Calculations on rhombohedral ordered Hg0.2Zn0.8S0.2Se0.8 (space group R3m) ((10-10) plane strained biaxially by -1%) with WC yield a computed E_g (direct) of 0.289 eV.